With transition-state theory on rev-vdW-DF2//r2SCAN+rVV10, we obtain for the reaction C2H3O2* + H2 → AcOH + H* at a full inhibitor layer of acetic acid (bound by AcOH + OH* → C2H3O2* + H2O; 4.5 per nm²) on hydroxylated monoclinic ZrO2 (-111) surface with a bridging OH density of 4.5 nm⁻² (lateral cell area 1.33 nm², under 10 Pa of gas) (remark: r2SCAN+rVV10 missed its lab check on layers' densities and losses; an unconfirmed saddle; with estimated vibrations) a Arrhenius activation energy of the reaction from the adsorbed state (250 °C) of 1.06 eV, a log10 of the rate constant of the reaction from the adsorbed state in s⁻¹ (250 °C) of 2.6 and a log10 of the reaction probability per collision (250 °C) of -18.3. Calculations on the reaction [C4H9O3P]H* + Hf(NMe2)4 → [C4H9O3P]Hf(NMe2)3* + HNMe2 (Hf(NMe2)4 = tetrakis(dimethylamido)hafnium) at a full inhibitor layer of butylphosphonic acid (bound by BuPO3H2 → PC4H10O3* + ½ H2; 5.4 per nm²) on bare copper(111) (lateral cell area 1.48 nm², under 10 Pa of gas) with transition-state theory on r2SCAN+rVV10 (remark: not checked against measurements; from a constrained structure, not a true saddle; with estimated vibrations) yield a Arrhenius activation energy of the reaction from the adsorbed state (250 °C) of 2.82 eV, a log10 of the prefactor of the reaction from the adsorbed state in s⁻¹ (250 °C) of 9.9, a log10 of the rate constant of the reaction from the adsorbed state in s⁻¹ (250 °C) of -17.3 and a log10 of the reaction probability per collision (250 °C) of -32.3. Calculations on the reaction Hf(NEtMe)4 → C12H31HfN4* + H* (by C-H scission; Hf(NEtMe)4 = tetrakis(ethylmethylamido)hafnium) at a full inhibitor layer of bis(dimethylamino)dimethylsilane (bound by SiMe2(NMe2)2 → SiC6H17N2* + ½ H2; 1.9 per nm²), less one molecule per cell, on bare Ru(0001) (1.57 nm² cell, gas at 10 Pa) with transition-state theory on r2SCAN+rVV10 (remark: not checked against measurements; with estimated vibrations) yield a Arrhenius activation energy of the reaction from the adsorbed state (250 °C) of 0.62 eV, a log10 of the prefactor of the reaction from the adsorbed state in s⁻¹ (250 °C) of 9.7, a log10 of the rate constant of the reaction from the adsorbed state in s⁻¹ (250 °C) of 3.7, a log10 of the reverse rate constant in s⁻¹ (250 °C) of 4.8 and a log10 of the reaction probability per collision (250 °C) of -4.1. Calculations on the reaction O-H* + MoCl5 → O-MoCl4* + HCl at a full inhibitor layer of acetylacetone (enol) (bound by Hacac + OH* → C5H7O2* + H2O; 2.0 per nm²) on a-TiO2 with an OH site density of 4.1 sites/nm² (lateral cell area 1.46 nm², under 10 Pa of gas) with transition-state theory on optB88-vdW//r2SCAN+rVV10 (remark: not checked against measurements; one patch of a glass that a learned potential made; with estimated vibrations) yield a Arrhenius activation energy of the reaction from the adsorbed state (400 °C) of 0.28 eV, a log10 of the rate constant of the reaction from the adsorbed state in s⁻¹ (400 °C) of 9.8, a log10 of the reverse rate constant in s⁻¹ (400 °C) of 8.3 and a log10 of the reaction probability per collision (400 °C) of -0.2. Calculations on the reaction Zr(NMe2)4 → C8H23N4Zr* + H* (by C-H scission; Zr(NMe2)4 = tetrakis(dimethylamido)zirconium) at a full inhibitor layer of acetic acid (bound by AcOH → C2H3O2* + ½ H2; 7.4 per nm²), less one molecule per cell, on bare tungsten(110) (lateral cell area 1.48 nm², under 10 Pa of gas) with transition-state theory on optB88-vdW//r2SCAN+rVV10 (remark: not checked against measurements; an unconfirmed saddle; with estimated vibrations) yield a Arrhenius activation energy of the reaction from the adsorbed state (250 °C) of 1.88 eV, a log10 of the rate constant of the reaction from the adsorbed state in s⁻¹ (250 °C) of -10.2 and a log10 of the reaction probability per collision (250 °C) of -23.2. Calculations on the reaction O-[C3H9Si]* + Ru(EtCp)2 → O-Ru(EtCp)* + [C3H9Si]EtCp (Ru(EtCp)2 = bis(ethylcyclopentadienyl)ruthenium) at a full inhibitor layer of (dimethylamino)trimethylsilane (bound by SiMe3(NMe2) + H* → SiC3H9* + C2H7N; 3.9 per nm²) on a-Ta2O5 with an OH site density of 4.7 sites/nm² (lateral cell area 1.27 nm², under 10 Pa of gas) with transition-state theory on HSE06-D3(BJ)//r2SCAN+rVV10 (remark: not checked against measurements; crowded by its periodic images; from a constrained structure, not a true saddle; one patch of a glass that a learned potential made; the slab has a lower form; with estimated vibrations) yield a Arrhenius activation energy of the reaction from the adsorbed state (250 °C) of 6.69 eV and a log10 of the rate constant of the reaction from the adsorbed state in s⁻¹ (250 °C) of -52.4. With transition-state theory on r2SCAN+rVV10, we obtain for the reaction O-H* + Mo(NMe2)4 → O-Mo(NMe2)3* + HNMe2 (Mo(NMe2)4 = tetrakis(dimethylamido)molybdenum) on a-Al2O3 with an OH site density of 7.2 sites/nm² (lateral cell area 1.11 nm², under 10 Pa of gas) (remark: this method missed its lab check on sticking probabilities; a lower path may exist; a lower, reacted state exists; a structure isn't fully relaxed; one patch of a glass that a learned potential made; the slab has a lower form) a Arrhenius activation energy of the reaction from the adsorbed state (250 °C) of 0.17 eV, a log10 of the prefactor of the reaction from the adsorbed state in s⁻¹ (250 °C) of 12.6, a log10 of the rate constant of the reaction from the adsorbed state in s⁻¹ (250 °C) of 11.0, a log10 of the reverse rate constant in s⁻¹ (250 °C) of 11.7 and a log10 of the reaction probability per collision (250 °C) of 0.0. With transition-state theory on rev-vdW-DF2//r2SCAN+rVV10, we obtain for the reaction Ru(chd)(CO)3 → Ru(chd)(CO)2* + CO (Ru(chd)(CO)3 = tricarbonyl(1,3-cyclohexadiene)ruthenium) at a full inhibitor layer of acetic acid (bound by AcOH + OH* → C2H3O2* + H2O; 3.4 per nm²) on amorphous SiO2 with 4.1 OH per nm² (1.45 nm² cell, gas at 10 Pa) (remark: not checked against measurements; one patch of a glass that a learned potential made; the slab has a lower form; with estimated vibrations) a Arrhenius activation energy of the reaction from the adsorbed state (250 °C) of 1.66 eV, a log10 of the rate constant of the reaction from the adsorbed state in s⁻¹ (250 °C) of -2.1, a log10 of the reverse rate constant in s⁻¹ (250 °C) of 11.0, a Arrhenius activation energy of desorption of the gaseous product (250 °C) of 0.22 eV, a log10 of the rate constant of desorption of the gaseous product in s⁻¹ (250 °C) of 11.3 and a log10 of the reaction probability per collision (250 °C) of -15.4. Calculations on the reaction EtSH → SEt* + H* (by S-H scission, on the surface's metal atoms; EtSH = ethanethiol) on bare TiN(100) (1.16 nm² cell, gas at 10 Pa) with transition-state theory on optB88-vdW//r2SCAN+rVV10 (remark: r2SCAN+rVV10 missed its lab check on sticking probabilities; a structure isn't fully relaxed) yield a Arrhenius activation energy of the reaction from the adsorbed state (250 °C) of 0.52 eV, a log10 of the rate constant of the reaction from the adsorbed state in s⁻¹ (250 °C) of 8.0, a log10 of the reverse rate constant in s⁻¹ (250 °C) of 4.9 and a log10 of the reaction probability per collision (250 °C) of -1.3. With transition-state theory on optB88-vdW//r2SCAN+rVV10, we obtain for the reaction [C8H17O3P]H* + RuO4 → [C8H17O3P]ORuO2(OH)* at a full inhibitor layer of octylphosphonic acid (bound by OctPO3H2 + NH2* → PC8H18O3* + NH3; 4.3 per nm²) on NH2/NH-terminated amorphous Si3N4 (4.3 NH2/nm², 4.3 NH/nm²) (lateral cell area 1.16 nm², under 10 Pa of gas) (remark: not checked against measurements; its edge-sharing tetrahedra may be unusually reactive; one patch of a glass that a learned potential made; the slab has a lower form; with estimated vibrations) a Arrhenius activation energy of the reaction from the adsorbed state (250 °C) of 0.92 eV, a log10 of the rate constant of the reaction from the adsorbed state in s⁻¹ (250 °C) of 3.4, a log10 of the reverse rate constant in s⁻¹ (250 °C) of -4.9 and a log10 of the reaction probability per collision (250 °C) of -8.4. With transition-state theory on r2SCAN+rVV10, we obtain for the reaction [C4H9S]* + HfCl4 → Cl* + [C4H9S]HfCl3* at a full inhibitor layer of butanethiol (bound by BuSH → C4H9S* + ½ H2; 5.9 per nm²), less one molecule per cell, on bare Mo(110) (1.54 nm² cell, gas at 10 Pa) (remark: not checked against measurements; from a constrained structure, not a true saddle; the top may be a constrained point on the way into the layer; with estimated vibrations) a Arrhenius activation energy of the reaction from the adsorbed state (250 °C) of 1.72 eV, a log10 of the prefactor of the reaction from the adsorbed state in s⁻¹ (250 °C) of 12.8, a log10 of the rate constant of the reaction from the adsorbed state in s⁻¹ (250 °C) of -3.7, a log10 of the reverse rate constant in s⁻¹ (250 °C) of -11.4 and a log10 of the reaction probability per collision (250 °C) of -17.7. Calculations on the reaction Ru(chd)(CO)3 → Ru(chd)(CO)2* + CO (Ru(chd)(CO)3 = tricarbonyl(1,3-cyclohexadiene)ruthenium) on amorphous HfO2 with 6.7 OH per nm² (1.19 nm² cell, gas at 10 Pa) with transition-state theory on ωB97M-V//r2SCAN+rVV10 (remark: r2SCAN+rVV10 missed its lab check on sticking probabilities; one patch of a glass that a learned potential made) yield a Arrhenius activation energy of the reaction from the adsorbed state (250 °C) of 1.51 eV, a log10 of the rate constant of the reaction from the adsorbed state in s⁻¹ (250 °C) of -1.7, a log10 of the reverse rate constant in s⁻¹ (250 °C) of 9.0 and a log10 of the reaction probability per collision (250 °C) of -9.8.